DFT results

Task: estimate the HSE06 hybrid DFT result for the P–Mg complex (P(Si)–Mg(Si)) in 4H-SiC in P63mc (4H polytype, charge 0, spin 1/2, on the quasi-cubic site of Si and the quasi-cubic site of Si, about C1 symmetry, nucleus: Si with 4 C at 1.87 to 1.89 Å, 1.87 Å from the atom with the most spin) (remark: the isotropic part lacks core polarization).
Answer: smallest-magnitude principal value of the ²⁹Si hyperfine tensor 26.9 MHz, ²⁹Si A-tensor principal component of second-largest magnitude 27.9 MHz and ²⁹Si HF tensor principal value Aii (largest in magnitude) 29.0 MHz

Q: What does HSE06 hybrid DFT give for the Ca interstitial (Ca(i)) in Si (charge 0, spin 1, about C3v symmetry, nucleus: Si with 4 Si at 2.34 to 2.36 Å, 4.56 Å from the atom with the most spin, mean of 6 alike) (remark: probably depends on the cell's size; rough, as it's sensitive to the k-mesh; the isotropic part lacks core polarization)?
A: The smallest-magnitude principal value of the ²⁹Si hyperfine tensor is -17.2 MHz, the ²⁹Si A-tensor principal component of second-largest magnitude is -17.4 MHz and the ²⁹Si HF tensor principal value Aii (largest in magnitude) is -17.4 MHz.

Q: What does HSE06 hybrid DFT give for the Mg–B complex (Mg(Si)–B(Si)) in β-Si3N4 in P63/m (charge 0, spin 1/2, about C1 symmetry, nucleus: Si with 4 N at 1.70 to 1.85 Å, 1.85 Å from the atom with the most spin) (remark: the isotropic part lacks core polarization)?
A: The smallest-magnitude principal value of the ²⁹Si hyperfine tensor is 21.4 MHz, the ²⁹Si A-tensor principal component of second-largest magnitude is 22.6 MHz and the ²⁹Si HF tensor principal value Aii (largest in magnitude) is 24.1 MHz.

Task: estimate the HSE06 hybrid DFT result for the Si–Si complex (Si(Hf)–Si(Hf)) in ordered Hf0.5Zr0.5O2 in Pc (polar orthorhombic phase, Hf and Zr in alternate (001) planes, charge -1, spin 1/2, about C1 symmetry, nucleus: Si with 4 O at 1.66 to 1.70 Å, part of the defect, 3.55 Å from the atom with the most spin) (remark: this charge is never the stable one; the isotropic part lacks core polarization).
Answer: smallest-magnitude principal value of the ²⁹Si hyperfine tensor -0.16 MHz, ²⁹Si A-tensor principal component of second-largest magnitude 0.48 MHz and ²⁹Si HF tensor principal value Aii (largest in magnitude) 0.95 MHz

Task: estimate the HSE06 hybrid DFT result for a Mn atom occupying a Si lattice site (Mn(Si)) in Si2N2O in Cmc21 (charge 0, spin 3/2, about C1 symmetry, nucleus: Si with 1 O at 1.62 Å and 3 N at 1.70 to 1.73 Å, 3.02 Å from the atom with the most spin) (remark: the isotropic part lacks core polarization).
Answer: smallest-magnitude principal value of the ²⁹Si hyperfine tensor -5.56 MHz, ²⁹Si A-tensor principal component of second-largest magnitude -6.25 MHz and ²⁹Si HF tensor principal value Aii (largest in magnitude) -8.15 MHz

Q: What does HSE06 hybrid DFT give for the Y–Si complex (Y(Hf)–Si(Hf)) in HfSiO4 in I41/amd (charge 0, spin 1/2, about Cs symmetry, nucleus: Si with 4 O at 1.59 to 1.65 Å, 3.1 Å from the atom with the most spin) (remark: a lower, rearranged state exists; the isotropic part lacks core polarization)?
A: The smallest-magnitude principal value of the ²⁹Si hyperfine tensor is 0.63 MHz, the ²⁹Si A-tensor principal component of second-largest magnitude is 1.65 MHz and the ²⁹Si HF tensor principal value Aii (largest in magnitude) is 1.83 MHz.

Task: estimate the HSE06 hybrid DFT result for the Ga–Ga complex (Ga(Si)–Ga(Si)) in alpha-quartz SiO2 (charge -1, spin 1/2, about C1 symmetry, nucleus: Si with 4 O at 1.59 to 1.62 Å, 3.4 Å from the atom with the most spin) (remark: the isotropic part lacks core polarization).
Answer: smallest-magnitude principal value of the ²⁹Si hyperfine tensor -0.15 MHz, ²⁹Si A-tensor principal component of second-largest magnitude 0.89 MHz and ²⁹Si HF tensor principal value Aii (largest in magnitude) 0.95 MHz